Computed values

Calculations on an In atom (with a share of the trapped electrons; neighbours O at 2.06, 2.10, 2.20 and 2.35 Å; nearest metal Ga at 2.63 Å; 2.16 Å from the defect) at an O vacancy (charge 0; the missing O was bonded to 1 In and 2 Ga; nearest metals Ga at 1.9 Å, In at 2.2 Å, Ga at 3.0 Å, In at 3.0 Å and Zn at 3.5 Å) in amorphous InGaZnO4 with HSE06 on r2SCAN geometries (remark: such values missed their lab check, which had only other elements; a learned potential made the glass; includes a lasting rearrangement of the glass) yield a ¹¹⁵In quadrupole coupling C_Q (eQV_zz/h) of 343 MHz and a quadrupolar asymmetry of 0.35.